First-principles data

According to PBEsol, rhombohedral InFeB2O6 (#148) (remark: not the ground state) has an energy of formation of -1.95 eV per atom.
At the PBEsol level, rhombohedral Be3MgS2Se2 (#160) shows an energy of formation of -0.94 eV per atom.
According to HSE06, tetragonal W4Ru (#139) (remark: doubtful: it includes the strain energy of another functional's geometry) has an energy of formation of 0.20 eV per atom.
At the mBEEF level, cubic NaMgRhH6 (#216) shows an energy of formation of -0.35 eV per atom.
According to WC, Ga3AlAs2N2 (Cmm2) (remark: doubtful: it includes the strain energy of another functional's geometry) has an energy of formation of -0.33 eV per atom.
According to HSE06, tetragonal Ca6MgCd3Al2 (#107) has an energy of formation of -0.24 eV per atom.
At the r2SCAN+D3(BJ) level, BiGaO2S (P4mm) shows an energy of formation of -1.40 eV per atom.
At the PBEsol level, rhombohedral Mg2RuIn3 (#166) shows an energy of formation of -0.01 eV per atom.